| compound | symmetry | case | method | remark | result |
|---|---|---|---|---|---|
| gas-phase dissociative electron attachment e⁻ + As(NH2)(OtBu)2 → As(OtBu)2 + NH2⁻ | - | - | r2SCAN-D4//ωB97X-D3(BJ) | not checked against measurements | thermochemical threshold E_th(0 K) 2.37 eV |
| the reactant complex of the gas-phase protolysis Ni(tmeda)ClF + HF → Ni(tmeda)F2 + HCl | - | triplet; tmeda: tetramethylethylenediamine | ωB97M-V//ωB97X-D3(BJ) | not checked against measurements | enthalpy at 298 K with respect to the infinitely separated reactants -72.8 kJ mol⁻¹ |
| bcc Mo Σ17(530)/[001] symmetric tilt GB with F solute atoms | - | interstitial, 3.46 solute atoms per nm² | PBEsol + Landauer transport | the same calculation in r2SCAN missed its lab check on pure metals' clean boundaries; the solute changed the boundary's structure; may not be converged | ΔRA relative to the clean boundary 0.106 fΩ m²; resistance-area product 0.917 fΩ m²; R̄ 53.2 %; specific Landauer conductance (per unit area) 0.5794 ×10¹⁵ S/m² |
| hydroxylated monoclinic HfO2(-111), with 2.3 terminal OH and 2.3 bridging OH per nm² | - | C atom (in a molecule with no bond to the surface; bonded to 3 C and Ru; one of 2 alike) of intact adsorbed Ru(EtCp)2, coverage 0.76 per nm² | r2SCAN+rVV10 | - | smallest bond length d(C–C) 1.43 Å; longest C–C bond 1.50 Å; d(C–Ru) 2.18 Å; z − z(top heavy atom of the adsorbate-free surface) 4.0 Å |
| (110) face of silicon whose topmost atoms each carry a single hydrogen atom | - | surface Si atom (bonded to 3 Si, and to O of the adsorbate; 2.0 Å below the adsorbate-free surface's top heavy atom) beside reacted H2O2 (split into 2 × OH (on Si)), coverage 0.80 per nm² | r2SCAN+rVV10 | other products may be lower | Si–Si bond length 2.34 Å; d(Si–O_ads) 1.66 Å |
| 4H-SiC | P63mc | interstitial Zn, 4H polytype, neutral, 1e20 defects/cm³ | HSE06 (partly with r2SCAN force constants) + T-matrix and Boltzmann transport | the same calculation in r2SCAN missed its lab check; from a small supercell, whose images affect the defect strongly | mean phonon relaxation rate due to defect scattering at 2 THz 1.0 ns⁻¹; mean phonon relaxation rate due to defect scattering at 3 THz 170 ns⁻¹; mean phonon relaxation rate due to defect scattering at 4 THz 170 ns⁻¹; mean phonon relaxation rate due to defect scattering at 6 THz 130 ns⁻¹; mean phonon relaxation rate due to defect scattering at 8 THz 120 ns⁻¹; mean phonon relaxation rate due to defect scattering at 12 THz 110 ns⁻¹ |
| AlN(0001) with co-adsorbed H on surrounding sites | - | reaction Ga(C2H5)3(g) + NH2* → NH(Ga(C2H5)2)* + C2H6(g) (exchange with a surface group; the two bonds swap partners) at a surface Al atom, H on three top atoms in four, a neighbouring Al bears H, 1.00 nm² cell | rev-vdW-DF2//r2SCAN+rVV10 | not checked against measurements; a higher saddle may lie on the way; a lower path may exist; the saddle covers only a later part of the step; the saddle covers only part of the step; the saddle may be that of another motion; the surface rearranged as it relaxed | reverse barrier from an intermediate 1.62 eV |
| reaction Al(CH3CH(CH2)CH3)3* → Al(CH3CH(CH2)CH3)2* + CH3CH(CH2)CH3* on Al/Cu-terminated η2-CuAl(001) (axes b < c < a) | - | - | harmonic transition-state theory on rev-vdW-DF2 | this method missed its lab check on barriers | log10 k_b (s⁻¹ per site, unit coverages) at 300 °C 5.8; log10 of the reactive sticking coefficient at 300 °C 0.0 |
| rock-salt MgO | - | Mg-site B neighboring O-site N, charge +1, spin 1/2, about Cs symmetry, nucleus: N with 1 B at 1.44 Å and 5 Mg at 2.23 to 2.50 Å, part of the defect and with the most spin | HSE | this charge is never the stable one | l = 1 component of the spin population in the atom's PAW sphere 0.505 electrons |
| a-In–Ga–Zn–O with cation ratio In:Ga:Zn = 1:4:1 | - | O atom (neighbours Ga at 1.80 Å (which has 4 O), Ga at 1.86 Å (4 O), In at 2.50 Å (6 O)), defect-free, quenched sample 1, 1 eV broadening, energy scale calibrated to ZnO's measured peak | LAK with a full core hole on r2SCAN geometries | not checked against measurements; a learned potential made the glass | σ_peak (O K-edge absorption, 1st of 4 peaks) 1.04 Mb; maximum cross-section σ_max of O K-edge absorption peak 2 of 4 0.98 Mb; O K-edge XANES peak cross-section (peak 3 of 4) 0.44 Mb; cross section at the 4th of 4 maxima in the O K-edge XANES 0.35 Mb |
| hydrogen interstitial defect in amorphous In-Ga-Zn oxide of metal composition In:Ga:Zn = 3:1:2 | - | 168-atom sample no. 2 | r2SCAN + transition-state theory | a learned potential made the glass; the activation energy is too high, to judge by measurements | log D (base 10, D in cm²/s) for the +1 charge state at 100 °C -21.5; log D (base 10, D in cm²/s) for the +1 charge state at 200 °C -17.4; log D (base 10, D in cm²/s) for the +1 charge state at 300 °C -14.6; log D (base 10, D in cm²/s) for the +1 charge state at 400 °C -12.6 |
| Ru | #194 | atomic Si adsorbate on the (0001)-oriented surface, unreconstructed, with the A step (close-packed, with a square microfacet), on the vicinal (01-19) surface with terraces 10.5 Å wide on average, between A and B steps in turn, one Si per 8.1 Å of step, with Si at the step, in an hcp hollow, bonded to 1 Ru of the terrace and 2 Ru of the step's edge | GGA-PBEsol | not checked against measurements; on a coarse k-mesh; may be a saddle | relative energy (lowest-energy step site set to zero) 1.37 eV |
| bixbyite In2O3 | Ia-3 | C on O's site next to Mo on In's site, in its lowest form at each charge | r²SCAN | not checked against measurements | P_min (q = +3, E_F at VBM), lowest principal value of the elastic dipole tensor P_ij (P > 0 for expansion) 1.6 eV; middle of the three eigenvalues of the elastic dipole P, charge state q = +3, Fermi level pinned at the VBM, P > 0 for expansion 3.8 eV; largest principal elastic dipole component, q = +3, Fermi level referenced to and set at the VBM (positive sign for lattice dilation) 9.8 eV |
| zinc-blende GaP | - | Ga-site Ag, in its lowest form at each charge | HSE | the spin is unsure; not checked against measurements | (0/−) defect level above the top of the valence band 0.44 eV; pressure coefficient of ε(0/-1) − E_V -1 meV/GPa; rate of change with pressure of E_C − E_T for the (0/-1) level -19 meV/GPa |
| alpha-quartz GeO₂ | #152 | Ge-site Si, charge 0, C2 symmetry, atom: the defect's Si, with 4 O as neighbours | r²SCAN | - | highest single-atom vibrational wavenumber with all other atoms frozen 687 cm^-1; middle principal Einstein frequency of the atom with the rest of the lattice held fixed 654 cm^-1; lowest principal Einstein frequency of the atom with the rest of the lattice held fixed 644 cm^-1 |
| OH- and H-passivated Ge(100)-2×1 (one of each per dimer, OH lining one side of the row and H the other) | - | O atom (in CHO; bonded to C, and to Ge of the surface) of reacted CO (turned into CHO2 (with OH from the slab, on Ge)), coverage 0.78 per nm² | PBEsol ΔSCF on r2SCAN+rVV10 geometries | other products may be lower | O 1s BE (vs. E_vac of the adsorbate-free surface, one-point calibration to experiment) 537.14 eV |
| SiH₄* + F* → SiH₃* + HF* on Si-terminated tetragonal MoSi₂(112) at a precoverage of 9.7 F/nm² | - | 1.24 nm² cell | harmonic transition-state theory on optB88-vdW//rev-vdW-DF2 | the same calculation in rev-vdW-DF2 missed its lab check on clean surfaces' barriers; the surface itself rearranges; the layer rearranges into a higher form than its reference, and a lower one may exist; may include a further rebuilding of the surface | common logarithm of the rate constant of the forward reaction in s⁻¹ per site, at 200 °C and unit coverages -12.9; common logarithm of the rate constant of the forward reaction in s⁻¹ per site, at 300 °C and unit coverages -8.5; common logarithm of the rate constant of the forward reaction in s⁻¹ per site, at 400 °C and unit coverages -5.5; log10 k_b (s⁻¹ per site, unit coverages) at 300 °C 1.5 |
| trimethylsilylated α-cristobalite SiO₂(101) (2.4 OSiMe3/nm², 2.4 OH/nm²) | - | one impact of a neutral 25 eV Ar atom, incident along the normal, on a line that passes 1.79 Å from H 0.4 Å above the top and 1.19 Å from H 0.1 Å below the top, slab at 0 K, at the moment of the greatest force on the projectile | r2SCAN molecular dynamics | the total energy wasn't well conserved; one trajectory, not a mean | E_kin,proj 4.50 eV |
| ZrSiO4 | I41/amd | P on Si's site, net spin 1 μB at charge -2 and 0 μB at charge -3, in a metastable form at charge -3 | HISS | one charge is never the lowest (negative U); a lower electronic state was found; such values missed their lab check | vertical photoionisation energy for electron release from charge state -3 1.83 eV; vertical emission energy for radiative capture of a hole by the defect in charge state -3 5.59 eV |
| NbSi₂ | #180 | free-standing (0001) slab, 2.2 nm thick,, 10 atomic layers | r²SCAN | not checked against measurements | per-atom excess energy E_exc vs. bulk (0 K) 0.198 eV atom⁻¹; energy relative to bulk, normalised to the nominal surface area (T = 0 K) 2.38 J m⁻² |
| Sb substituting for Si at the coincidence interface of C54 TiSi2(001) with Ti-terminated TiN(111) | - | substituting on the most open Si site, one solute atom per 1.38 nm², matched at 7:19 surface cells, rotated by 4.2°, TiN strained by -3.1% and -3.6%, with a the shortest axis and c the longest | r²SCAN | not checked against measurements; an idealized interface, with no sites tried inside the TiN; may not be fully relaxed; the host has moments that may be an artifact; the interface was relaxed in a higher electronic state | ΔE_seg from a substitutional site in bulk TiSi₂ (negative = attractive) -0.51 eV |
| bare W(110) slab | - | surface W atom (bonded to 10 W, and to W of the adsorbate; level with the adsorbate-free surface's top heavy atom) beside the adsorbed product of the step WF5* → WF4* + F* (earlier: WF6 dissociates at its bond to F), coverage 0.88 per nm² | PBEsol ΔSCF on r2SCAN+rVV10 geometries | its lab check passed, but had no case like this; the product may have lower forms | W 4f7/2 core-level binding energy (CLBE, Fermi-level reference, aligned to one measured peak) 31.05 eV; W 4f7/2 relative binding energy (substrate line set to zero) -0.34 eV |
| bare Co(0001) slab | - | C atom (bonded to 2 O and C, and to Co of the surface) of intact adsorbed CF3COOH, coverage 1.19 per nm² | r2SCAN on r2SCAN+rVV10 geometries | - | Bader atomic charge q(C) in the electronic ground state 0.94 e; Bader charge on C in the core-hole state, including the charge of the hole 0.03 e; adsorbate Bader electron gain in the core-hole state (overstates charge transfer) 0.77 |
| diamond (111) face with all other surface sites capped by H atoms | - | reaction H(g) + NH2* → NH* + H2(g) (abstraction by a radical) at a surface C atom, a neighbouring C bears H, 0.88 nm² cell | r2SCAN+rVV10 | - | ZPE(TS) − ZPE(adsorbed state) -0.11 eV; ZPE correction to the transition state energy, referenced to the separated reactants -0.06 eV; ZPE shift of the initial-state adsorption energy (before reaction) 0.05 eV; ZPE contribution to the overall reaction energy, with reactants and products both at infinite separation -0.12 eV |